DFT results

Compound; Symmetry; Case; Method; Remark; Isotropic hyperfine parameter a for ²⁷Al [MHz]; ²⁷Al anisotropic hyperfine constant b (A∥ = a + 2b) [MHz]
aluminium nitride; -; strontium at the aluminum position, charge +2, spin 3/2, about Cs symmetry, nucleus: Al with 4 N at 1.85 to 1.94 Å, 1.94 Å from the atom with the most spin, mean of 2 alike; PBEsol on HSE06 geometries; "the ground state is unsure; the isotropic part lacks core polarization"; -4.90; 0.21
alpha-aluminium oxide; R-3c; complex formed by a native oxygen interstitial and yttrium at the aluminum position, charge +1, spin 1/2, about C1 symmetry, nucleus: Al with 6 O at 1.79 to 2.09 Å, 2.71 Å from the atom with the most spin; HSE06; the isotropic part lacks core polarization; 0.78; 1.36